First-principles data

Compound; Case; Method; Remark; Result
CH3 adsorbed on Al/Ni-terminated NiAl(110) precovered with 3.0 Me-amd per nm²; 1.64 nm² cell, Me-amd: N,N'-dimethylacetamidinate; rev-vdW-DF2; -; "nearest-neighbour C_ads–Al_surf distance 2.15 Å; nearest-neighbour C_ads–Ni_surf distance 2.24 Å; longest intra-adsorbate C-H bond length 1.11 Å"
CH3C(CH2)CH3/θ-CuAl2(001) (Al termination, N precoverage 8.2 nm⁻²); slab area 1.46 × 10⁻¹⁴ cm² per cell; rev-vdW-DF2; "the surface itself rearranges; the layer rearranges into a higher form than its reference, and a lower one may exist; the layer has a lower arrangement that the search missed; the search may have missed a lower arrangement of the layer; may include a further rebuilding of the surface"; "nearest-neighbour C_ads–Al_surf distance 2.00 Å; maximum C-C bond length within the adsorbate 1.55 Å"
CH2 adsorbed on Al-terminated Ni2Al3(10-11); -; rev-vdW-DF2; -; "nearest-neighbour C_ads–Al_surf distance 2.01 Å; adsorbate C–H bond length 1.10 Å"